First-principles data

Formula & Space group & Case & Method & Remark & Total EPC strength λ & 300 K electron mean free path [nm] \\
\hline
YHfAg4 & Cmmm & - & r2SCAN & - & 0.149 & 15.71 \\
Ta$_5$W & Cmmm & - & PBEsol & - & 0.742 & 4.554 \\
ZrTiW$_4$ & F-43m & - & PBEsol & - & 0.226 & 14.08 \\
Ta2WTi & Fm-3m & - & PBEsol & - & 0.956 & 2.600 \\
TaMo & Cmme & - & r2SCAN & - & 0.392 & 10.20 \\
NbTaW$_2$Si$_2$ & Fmm2 & keeping the HfTaW$_2$Si$_2$ lattice & PBEsol & - & 0.854 & 2.272 \\
PdTeSe & Pmn21 & - & r2SCAN & - & 0.713 & 4.072 \\
TiNbSi$_2$ & Pmc2$_1$ & - & r2SCAN & - & 0.478 & 4.699 \\
BaCa & Pmmn & keeping the BaSr lattice & r2SCAN & doubtful & 0.248 & 5.760 \\
B31 nickel monosilicide & - & (001) plane strained biaxially by +4.5%, remaining dimensions unchanged & PBEsol & - & 0.233 & 12.78 \\
Nb2WMo & Fm-3m & - & r2SCAN & - & 0.276 & 15.83 \\
Zr$_2$CN & Pnnm & - & r2SCAN & - & 0.613 & 4.369 \\
NbTa3Si2 & Fmm2 & on the lattice of HfTa3Si2 & r2SCAN & - & 0.437 & 4.253 \\
LaZnAl & Ima2 & - & r2SCAN & doubtful & 0.239 & 8.248 \\
BaSrCuAg & F-43m & - & r2SCAN & - & 0.499 & 4.952 \\
CaYZn$_4$ & F-43m & - & r2SCAN & - & 0.390 & 7.001 \\